First-principles data

At the DFT (r2SCAN) level, MnFeNi2B4 [Pmm2] shows a shear modulus of 155 GPa and an elastic modulus of 386 GPa.
At the DFT-PBEsol level, Cr3Co2SiN [Fd-3m] shows a shear modulus of 148 GPa and an elastic modulus of 371 GPa.
At the r²SCAN+U level, Bi7Mo7O30 [R3] shows a shear modulus of 30 GPa and an elastic modulus of 74 GPa.
According to r²SCAN+rVV10, BeSi7B55As7 [P1] has a shear modulus of 164 GPa and an elastic modulus of 378 GPa.
At the r²SCAN+rVV10 level, Au3Sn5P6 [I-43m] shows a shear modulus of 31 GPa and an elastic modulus of 82 GPa.
According to r²SCAN+rVV10, OsSiTe [P21/c] has a shear modulus of 114 GPa and an elastic modulus of 276 GPa.
According to r²SCAN+rVV10, TlAgTe2 [I-42d] has a shear modulus of 12 GPa and an elastic modulus of 32 GPa.
According to DFT (r2SCAN), Hf4ZrAl3C7 [P6_3/mmc] has a shear modulus of 177 GPa and an elastic modulus of 419 GPa.
According to r²SCAN+U, Na2Ti3O7 [P21/m] has a shear modulus of 46 GPa and an elastic modulus of 120 GPa.
According to r²SCAN+rVV10, Pt2SnS6 [P-3m1] has a shear modulus of 29 GPa and an elastic modulus of 72 GPa.
At the r²SCAN+rVV10 level, HfZrBr8 [C2] shows a shear modulus of 14 GPa and an elastic modulus of 35 GPa.
At the DFT (r2SCAN) level, NiRuBe2 [Fm-3m] shows a shear modulus of 109 GPa and an elastic modulus of 281 GPa.